Simulation summary

Task: estimate the GGA-PBE result for YInSiGeO7 (P1).
Answer: energy of mixing from YInSi2O7 and YInGe2O7 in the C2 structure 6.279 meV/atom